Calculated properties

CdZnTe₂ [Cm, no. 8], hole carriers; HSE06+SOC; Seebeck coefficient at 600 K and a carrier concentration of 1e+18 cm⁻³: 550 μV K⁻¹; Seebeck coefficient at 600 K and a carrier concentration of 1e+19 cm⁻³: 354 μV K⁻¹; Seebeck coefficient at 600 K and a carrier concentration of 1e+20 cm⁻³: 175 μV K⁻¹; Seebeck coefficient at 600 K and a carrier concentration of 1e+21 cm⁻³: 56 μV K⁻¹
SiS [Cmc2₁, no. 36], conduction-band electrons; HSE06+SOC; Seebeck coefficient at 600 K and a carrier concentration of 1e+18 cm⁻³: -529 μV K⁻¹; Seebeck coefficient at 600 K and a carrier concentration of 1e+19 cm⁻³: -333 μV K⁻¹; Seebeck coefficient at 600 K and a carrier concentration of 1e+20 cm⁻³: -153 μV K⁻¹
La₂Hf₂O₅S₂ [I4/mmm, no. 139], conduction-band electrons; HSE06+SOC; Seebeck coefficient at 600 K and a carrier concentration of 1e+18 cm⁻³: -535 μV K⁻¹; Seebeck coefficient at 600 K and a carrier concentration of 1e+19 cm⁻³: -337 μV K⁻¹; Seebeck coefficient at 600 K and a carrier concentration of 1e+20 cm⁻³: -142 μV K⁻¹
Pt2TeSe3 [C2/m], holes; HSE06+SOC; Seebeck coefficient at 600 K and a carrier concentration of 1e+18 cm⁻³: -84 μV K⁻¹; Seebeck coefficient at 600 K and a carrier concentration of 1e+19 cm⁻³: 158 μV K⁻¹; Seebeck coefficient at 600 K and a carrier concentration of 1e+20 cm⁻³: 226 μV K⁻¹; Seebeck coefficient at 600 K and a carrier concentration of 1e+21 cm⁻³: 50 μV K⁻¹
LuCuO₂ [P6₃/mmc, no. 194], conduction-band electrons; HSE06+SOC; Seebeck coefficient at 600 K and a carrier concentration of 1e+18 cm⁻³: -611 μV K⁻¹; Seebeck coefficient at 600 K and a carrier concentration of 1e+19 cm⁻³: -415 μV K⁻¹; Seebeck coefficient at 600 K and a carrier concentration of 1e+20 cm⁻³: -240 μV K⁻¹; Seebeck coefficient at 600 K and a carrier concentration of 1e+21 cm⁻³: -111 μV K⁻¹
K₂S₅ [P2₁2₁2₁, no. 19], hole carriers; HSE06+SOC; Seebeck coefficient at 600 K and a carrier concentration of 1e+18 cm⁻³: 718 μV K⁻¹; Seebeck coefficient at 600 K and a carrier concentration of 1e+19 cm⁻³: 519 μV K⁻¹; Seebeck coefficient at 600 K and a carrier concentration of 1e+20 cm⁻³: 321 μV K⁻¹; Seebeck coefficient at 600 K and a carrier concentration of 1e+21 cm⁻³: 129 μV K⁻¹
ErAgSn [P63mc], holes; r2SCAN+SOC (remark: The undoped crystal's own electrons and holes change the coefficient by 10 μV/K or more up to 10²⁰ per cm³ at 300 K, up to 10²⁰ at 600 K and up to 10²¹ at 900 K, and the second set's often at heavier doping and lower temperature too. Those values, of which some even have their sign reversed, hang on the overlap, and on giving electrons and holes the same relaxation time. r2SCAN can close a real gap. In the DFT code and without spin-orbit coupling, HSE06 gives these bands no gap); Seebeck coefficient at 600 K and a carrier concentration of 1e+18 cm⁻³: -25 μV K⁻¹; Seebeck coefficient at 600 K and a carrier concentration of 1e+19 cm⁻³: -25 μV K⁻¹; Seebeck coefficient at 600 K and a carrier concentration of 1e+20 cm⁻³: -25 μV K⁻¹; Seebeck coefficient at 600 K and a carrier concentration of 1e+21 cm⁻³: 11 μV K⁻¹
ZrCl₄ [P2/c, no. 13], conduction-band electrons; r2SCAN+SOC; Seebeck coefficient at 600 K and a carrier concentration of 1e+18 cm⁻³: -802 μV K⁻¹; Seebeck coefficient at 600 K and a carrier concentration of 1e+19 cm⁻³: -603 μV K⁻¹; Seebeck coefficient at 600 K and a carrier concentration of 1e+20 cm⁻³: -405 μV K⁻¹; Seebeck coefficient at 600 K and a carrier concentration of 1e+21 cm⁻³: -208 μV K⁻¹
MgTeO3 [Pnma], electrons; HSE06+SOC; Seebeck coefficient at 600 K and a carrier concentration of 1e+18 cm⁻³: -738 μV K⁻¹; Seebeck coefficient at 600 K and a carrier concentration of 1e+19 cm⁻³: -540 μV K⁻¹; Seebeck coefficient at 600 K and a carrier concentration of 1e+20 cm⁻³: -342 μV K⁻¹; Seebeck coefficient at 600 K and a carrier concentration of 1e+21 cm⁻³: -149 μV K⁻¹
rock-salt RbH [Fm3̄m, no. 225], conduction-band electrons; HSE06+SOC; Seebeck coefficient at 600 K and a carrier concentration of 1e+18 cm⁻³: -611 μV K⁻¹; Seebeck coefficient at 600 K and a carrier concentration of 1e+19 cm⁻³: -413 μV K⁻¹; Seebeck coefficient at 600 K and a carrier concentration of 1e+20 cm⁻³: -222 μV K⁻¹; Seebeck coefficient at 600 K and a carrier concentration of 1e+21 cm⁻³: -74 μV K⁻¹
BiCuO₂ [P2₁/m, no. 11], hole carriers; r2SCAN+SOC (remark: The undoped crystal's own electrons and holes change the coefficient by 10 μV/K or more up to 10¹⁹ per cm³ at 900 K, and the second set's often at heavier doping and lower temperature too. Those values, of which some even have their sign reversed, hang on the gap, and on giving electrons and holes the same relaxation time. r2SCAN usually makes a gap too narrow. HSE06 gives these bands a gap of 1.75 eV); Seebeck coefficient at 600 K and a carrier concentration of 1e+18 cm⁻³: 769 μV K⁻¹; Seebeck coefficient at 600 K and a carrier concentration of 1e+19 cm⁻³: 572 μV K⁻¹; Seebeck coefficient at 600 K and a carrier concentration of 1e+20 cm⁻³: 376 μV K⁻¹; Seebeck coefficient at 600 K and a carrier concentration of 1e+21 cm⁻³: 190 μV K⁻¹
BaInTaO₅ [C2/c, no. 15], conduction-band electrons; HSE06+SOC; Seebeck coefficient at 600 K and a carrier concentration of 1e+18 cm⁻³: -491 μV K⁻¹; Seebeck coefficient at 600 K and a carrier concentration of 1e+19 cm⁻³: -295 μV K⁻¹; Seebeck coefficient at 600 K and a carrier concentration of 1e+20 cm⁻³: -123 μV K⁻¹